Computed values

DFT (PBE) gives orthorhombic NiGe (Pnma) (remark: doubtful: it includes the strain energy of another functional's geometry) an E_form of -0.27 eV atom⁻¹.
RPBE gives the neutral point defect V_{S} in manganese sulfide MnS (R-3m) (28-atom cell) a cell spin magnetic moment of 0.000 μ_B and a max. atomic spin moment ms of 4.282 μ_B.
SevenNet-0 (machine-learned potential) predicts that Zr2CN (P4/mmm) has an atomic volume of 12.8 A^3/atom.
DFT (r2SCAN) gives the neutral point defect H_{i} in titanium molybdenum nitride TiMo7N8 (P3m1) (32-atom cell) a largest displacement of a host atom of 0.112 Å.
rSCAN predicts that a (100)-oriented surface of platinum germanide PtGe2 (Pnnm) (5.8 Å film) (remark: doubtful: it includes the strain energy of another functional's geometry) has a surface energy γ of 1.54 J/m^2.
DFT (r2SCAN) predicts that the (100) surface of CoCu2 (C2/m) (12.2 Å film) (remark: doubtful: it includes the strain energy of another functional's geometry) has a surface energy γ of 1.97 J/m^2.
DFT (PBEsol) predicts that the (11-20) surface of CaZrO3 (P3m1) (5.3 Å film) has a calculated Eg^dir of 3.668 eV.
DFT (PBE) gives TiHfGe2Si2 (F222) an a-axis length of 5.043 Å, a b-axis length of 8.626 Å and a unit-cell parameter c of 8.914 Å.
PBE+D3(BJ) gives a two-dimensional structure of tin oxide SnO (Pmn21) (4 layers) a ⟨dNN⟩ of 2.157 Å, a vertical height h between the lowest and highest atoms of 19.96 Å and a mean interlayer distance of 5.754 Å.
MACE-MPA-0 (machine-learned potential) predicts that a (100)-oriented surface of yttrium ruthenium phosphide YRu2P2 (I4/mmm) (6.0 Å film) has a surface energy γ of 1.67 J/m^2.
PW91 predicts that a (010)-oriented surface of tantalum oxide Ta2O5 (Cmmm) (19.5 Å film) (remark: doubtful: it includes the strain energy of another functional's geometry) has a surface energy γ of 0.54 J/m^2.
DFT (r2SCAN) gives the neutral point defect V_{Ag} in intermetallic TiAg (P4/nmm) (32-atom cell, Ag-rich) (remark: doubtful: it includes the strain energy of another functional's geometry) a ΔEf of 0.90 eV.
DFT (PBE) gives the (010) surface of PtPdSi2 (P21/m) (5.4 Å film) a vacuum work function of 4.66 eV.
PBE+D3(BJ) predicts that a (110)-oriented surface of zinc telluride ZnTe (4.4 Å film) has an electron affinity χ of 3.09 eV. Experiment gives ZnTe (cubic, F-43m) an electron affinity of 3.5 eV.
DFT (PBEsol) gives a (11-20)-oriented surface of TiRbPBr2 (P-6m2) (6.3 Å film) a calculated Eg^dir of 1.428 eV.
DFT (PBEsol) gives a (11-20)-oriented surface of zirconium tantalum carbide ZrTaC2 (R-3m) (4.8 Å film) a ⟨dNN⟩ of 2.178 Å, a film thickness (nucleus to nucleus) of 3.179 Å and a minimum atomic pair distance r_min of 2.140 Å.
DFT (PBEsol) gives a (0001)-oriented surface of aluminum sulfide Al2S3 (R-3c) (5.4 Å film) an ionisation energy of 5.96 eV.
DFT (r2SCAN) predicts that a (11-20)-oriented surface of Al4PAs2Sb (R3m) (10.2 Å film) has an electron affinity χ of 4.55 eV.
DFT (PBEsol) predicts that the neutral point defect V_{Sb} in barium cadmium antimonide BaCd2Sb2 (P-3m1) (30-atom cell) has an average DOS within approximately ±0.4 eV of the Fermi level of 0.137 states/eV per atom.
EAM (force field) gives the (110) surface of Ta2W (P4/mmm) (6.9 Å film) a surface energy γ of 2.12 J/m^2.
DFT (r2SCAN) predicts that a (11-20)-oriented surface of Zn2SrAsSb (P3m1) (4.3 Å film) has an electron affinity χ of 2.67 eV.
DFT (PBE) predicts that GaAl2P3 (P3m1) has an a-axis length of 3.894 Å and a unit-cell parameter c of 9.532 Å.
RPBE gives the hafnium tin selenide HfSnSe4 (P2/m) an average DOS within approximately ±0.2 eV of the Fermi level of 0.209 states/eV per atom.
DFT (PBEsol) predicts that the (100) surface of VTaO4 (Cmmm) (9.8 Å film) has a ⟨dNN⟩ of 1.916 Å, a film thickness (nucleus to nucleus) of 8.904 Å and a minimum atomic pair distance r_min of 1.788 Å.